Calculated properties

[r2SCAN meta-GGA] rutile (TiO2), F–F complex (F_{O}–F_{O}), charge state +2 (remark: such values missed their lab check, which had only other elements): Ti 2p binding-energy shift from the defect-free crystal in the initial-state approximation (average of 2 atoms 2.4 Å from the defect center) = -0.08 eV, Ti 2p binding-energy shift from the defect-free crystal in the initial-state approximation (average of 4 atoms 2.9 Å from the defect center) = -0.03 eV